crystal, theory, result
PO adsorbed on Pt(111), rev-vdW-DF2, minimum bond length from adsorbed-species phosphorus to surface platinum 2.26 Å; r(O–P) within the adsorbate 1.48 Å
PF3 adsorbed on Si-terminated PtSi(011) (axes b < a < c), rev-vdW-DF2, minimum bond length from adsorbed-species phosphorus to surface platinum 2.29 Å; r(F–P) within the adsorbate 1.57 Å